Calculated properties

[PBEsol] Ge₂PtS₂Te₂, neutral Ge antisite on the Pt site in a sheet, 35-atom cell: VBM depth below vacuum = 5.63 eV
[PBEsol] Cu2SiS2Se in Imm2, (010) surface, 5.5 Å film: VBM depth below vacuum = 4.86 eV
[r2SCAN+D3(BJ)-ATM] trigonal InGeS₃ in P3̄1m, nanosheet, 1 layer: VBM depth below vacuum = 6.59 eV
[LDA] orthorhombic antimony thiophosphate (SbPS₄) in C222₁, (110) surface, 5.4 Å film: VBM depth below vacuum = 6.09 eV
[HSE06] tetragonal ZnTl₂F₄ in I4/mmm, (100) surface, 8.2 Å film: VBM depth below vacuum = 7.19 eV
[r²SCAN] cubic TiNaCs₂Cl₆ in Fm3̄m, (110) surface, 7.3 Å film: VBM depth below vacuum = 4.55 eV
[PBEsol] K2NiF4-type ZrBa₂O₄, (100) surface, 4.2 Å film: VBM depth below vacuum = 3.91 eV
[rev-vdW-DF2] rhombohedral AgYSSe in R3̄m, (101̄1) surface, 11.2 Å film: VBM depth below vacuum = 5.40 eV
[LDA] monoclinic SrH₂PbO₂Br₂ in Cm, (010) surface, 10.1 Å film: VBM depth below vacuum = 5.77 eV
[HSE06] BaCaCdAsBi in Cmc21, (110) surface, 8.9 Å film: VBM depth below vacuum = 3.54 eV
[r²SCAN] monoclinic ordered W₀.₅Mo₀.₅O₃ in Pm, nanosheet, 2 layers (remark: doubtful): VBM depth below vacuum = 8.10 eV
[HISS] CoSb2O3Br2 in P-1, sheet, 2 layers (remark: not the ground state): VBM depth below vacuum = 7.27 eV
[PBEsol] tetragonal BiMgRb in P4/nmm, (100) surface, 7.4 Å film: VBM depth below vacuum = 3.47 eV
[HSE06] orthorhombic TiRb₂F₅ in Immm, (010) surface, 12.6 Å film: VBM depth below vacuum = 3.61 eV
[LDA] TiHf₄SSe₉, nanosheet: VBM depth below vacuum = 5.78 eV
[rVV10] monoclinic Sn₂Zr₂S₇Se in Pm, nanosheet, 2 layers (remark: doubtful): VBM depth below vacuum = 6.53 eV
[PBEsol] CsCdAs, (100) film, about 9 Å thick (on the ordered crystal's own axes), with Sb for the outermost As: VBM depth below vacuum = 2.92 eV
[HSE06] tetragonal ordered In₀.₂Al₀.₈P in I4̄, (100) surface, 4.4 Å film: VBM depth below vacuum = 6.11 eV
[HSE12] monoclinic Al₃In₂PAs₄ in Cm, (010) surface, 8.2 Å film: VBM depth below vacuum = 5.90 eV
[HSE06] CeTeCl, (001) film, about 8 Å thick, with Se for the outermost Te: VBM depth below vacuum = 6.35 eV
[PBEsol] thortveitite-type cobalt pyrophosphate, (110) surface, 10.0 Å film: VBM depth below vacuum = 5.76 eV
[LDA] orthorhombic Ga₃N₂P in Imm2, (100) surface, 5.1 Å film: VBM depth below vacuum = 5.57 eV
[PBEsol] rhombohedral Ga₂In₂BAs₅ in R3m, (112̄0) surface, 8.0 Å film: VBM depth below vacuum = 4.90 eV
[HISS] monoclinic WTi₂CaO₈ in C2/m, (100) surface, 10.5 Å film: VBM depth below vacuum = 8.46 eV